{"compound": "MnAlH6", "space_group": "R-3", "method": "r²SCAN", "remark": "doubtful: it relaxed to a cell whose proportions differ from the given one's by over 8%", "lowest optical phonon frequency at Γ (imaginary shown as negative) [cm-1]": 265.9}
{"compound": "Mg3HgS3Te", "space_group": "Pmm2, No. 25", "method": "r²SCAN", "lowest optical phonon frequency at Γ (imaginary shown as negative) [cm-1]": 21.06}
{"compound": "Ca3Te2Se", "space_group": "Immm", "method": "GGA-PBEsol", "lowest optical phonon frequency at Γ (imaginary shown as negative) [cm-1]": 71.79}
{"compound": "LaPdAl4Ge2", "space_group": "R-3m, No. 166", "method": "SevenNet-l3i5 (machine-learned potential)", "lowest optical phonon frequency at Γ (imaginary shown as negative) [cm-1]": 50.16}
{"compound": "Zr2N2Te", "space_group": "P6_3/mmc, No. 194", "system": "biaxial ε∥ = +1%, (0001) plane", "method": "GGA-PBEsol", "lowest optical phonon frequency at Γ (imaginary shown as negative) [cm-1]": 70.01}
{"compound": "CdSiN2", "space_group": "I-42d, No. 122", "system": "at 6 GPa", "method": "r²SCAN", "lowest optical phonon frequency at Γ (imaginary shown as negative) [cm-1]": 131.6, "isotropic average of the lattice thermal conductivity tensor at 300 K [W/m-K]": 29.36, "κL perpendicular to c at 300 K [W/m-K]": 30.44, "lattice thermal conductivity in the c direction at 300 K [W/m-K]": 27.19, "mean phonon thermal conductivity κph at 300 K, excluding phonon-isotope scattering [W/m-K]": 31.47}
{"compound": "Pt4Zn6LiAu", "space_group": "I4/mmm, No. 139", "method": "r²SCAN", "lowest optical phonon frequency at Γ (imaginary shown as negative) [cm-1]": 60.19}
{"compound": "AuPbBi", "space_group": "F-43m, No. 216", "method": "HSE", "lowest optical phonon frequency at Γ (imaginary shown as negative) [cm-1]": 59.65}
{"compound": "CoAlGe", "space_group": "P4/nmm, No. 129", "system": "biaxial ε∥ = +2%, (110) plane", "method": "GGA-PBEsol", "lowest optical phonon frequency at Γ (imaginary shown as negative) [cm-1]": 134.4}
{"compound": "Ru3Pt2Ni", "space_group": "P4/mmm, No. 123", "system": "biaxial ε∥ = +1.5%, (100) plane", "method": "LDA", "lowest optical phonon frequency at Γ (imaginary shown as negative) [cm-1]": 82.69}
{"compound": "TaTiC", "space_group": "Pmmn, No. 59", "method": "PET-MAD-S 1.6 (machine-learned potential)", "lowest optical phonon frequency at Γ (imaginary shown as negative) [cm-1]": 103.3}
{"compound": "PbMg2H6", "space_group": "P4/mmm", "method": "r²SCAN", "lowest optical phonon frequency at Γ (imaginary shown as negative) [cm-1]": -167.1}